Computed values

Task: estimate the LC-ωPBE-D3(BJ)/SMD//B3LYP-D4 result for the wet-chemical oxidation of the Si-H bond in a Si(SiH3)F2-H cluster representing silicon by aqueous HO2⁻ (with 3 extra water molecules treated explicitly, 1 mol L⁻¹ etchant, oxidation via a multistep mechanism) (remark: this method missed its lab check; no saddle was found, so a constrained structure stands in for it).
Answer: Gibbs energy of the first transition state relative to the separated reactants (Si-O forms, 25 °C) 17.4 kJ/mol

Task: estimate the RPBE-D3//r²SCAN+rVV10 result for amorphous InGaZnO4 bearing 6.9 OH per nm², with adsorbed XeF2 (coverage 0.86 per nm², reacted: split into Xe (unbound), F (on Ga and Zn) and F (on Ga), 2 Xe-F bonds opened) (remark: not checked against measurements; one small patch, and a learned potential made the glass; the surface is metastable, as it has a lower form; other products may be lower).
Answer: reactive adsorption energy from the gas (negative if exothermic) -1.21 eV

Task: estimate the transition-state theory on optB88-vdW//r²SCAN+rVV10 result for the reaction O-H* + Ru(EtCp)2 → O-Ru(EtCp)* + EtCpH (Ru(EtCp)2 = bis(ethylcyclopentadienyl)ruthenium) at a full inhibitor layer of trimethoxy(propyl)silane (bound by Si(nPr)(OMe)3 + H* → SiC5H13O2* + CH4O; 2.0 per nm²), less one molecule per cell, on amorphous WO3 with 4.1 OH per nm² (a model of tungsten's native oxide) (1.46 nm² cell, gas at 10 Pa) (remark: not checked against measurements; one patch of a glass that a learned potential made; with estimated vibrations).
Answer: Arrhenius activation energy of desorption of the gaseous product (250 °C) 1.02 eV and log10 of the rate constant of desorption of the gaseous product in s⁻¹ (250 °C) 9.8

Task: estimate the B2GP-PLYP-D3(BJ)//ωB97X-D3(BJ) result for gaseous ZnEt2(NHMe2) (name: (dimethylamine)diethylzinc) (remark: not checked against measurements).
Answer: vertical ionization energy 7.79 eV and adiabatic ionization energy 6.96 eV